Within PBEsol, Li_{Si} in X1-Lu2SiO5 (site fraction 1/4) is found to have a net spin moment of the cell of 3 μB and a largest spin moment on one atom of 0.615 μB. Neutral V_{Se} (site 1 of 3) in Sc6PtSe5 (space group C2/m) (36-atom supercell, elemental reference states) was studied in r2SCAN+SOC (remark: doubtful: it includes the strain energy of another functional's geometry), where its formation energy equals 4.6 eV. Within r2SCAN, neutral V_{Al} (next to 6 Al and 6 Cu) in Ag2Cu3Al2 (space group R3m) (28-atom supercell, elemental reference states) is found to have a formation energy of 1.3 eV. Neutral V_{K} in K4Ta3NbO12 (space group Im-3m) (40-atom supercell, elemental reference states) was studied in r2SCAN, where its formation energy equals 4.9 eV. Within LDA, Pt_{Pd} in VPd12 (space group Im-3) (doped with 8.33% platinum) is found to have a density of states within about 0.4 eV of the Fermi level of 1.250 states/eV per atom. SrMnF6(11-20) (space group R-3m) (7.1 Å slab) was studied in HISS, where its calculated band gap equals 6.5 eV. Within HSE06, TlCuMnSe2 (space group I-4m2) (remark: not the ground state) is found to have a calculated widest gap near the Fermi level of 1.401 eV, a calculated gap between filled and empty levels of 1.401 eV and a largest spin moment on one atom of 4.478 μB. Pb2Sb2O4ICl (space group Amm2) was studied in MACE-MPA-0 (machine-learned potential), where its formation energy equals -1.4 eV/atom. Sn3Si4C3 (space group Cm) was studied in r2SCAN, where its mean distance from Sn to its nearest neighbour equals 2.373 Å. Within PBEsol, Pb_{Ga} in Co5Ni2Ga (space group Amm2) (site fraction 1/4) is found to have a density of states within about 0.4 eV of the Fermi level of 1.063 states/eV per atom, a spin polarisation near the Fermi level of -55.47 % and a largest spin moment on one atom of 1.734 μB. Within r2SCAN, Fe substituting for Ta in TaPtS2Se2 (space group P3m1) (1 in 4) is found to have a density of states within about 0.4 eV of the Fermi level of 0.182 states/eV per atom. Within HISS, In3GaAl4P8 (space group P3m1) is found to have a calculated widest gap near the Fermi level of 2.080 eV and a calculated gap between filled and empty levels of 2.080 eV.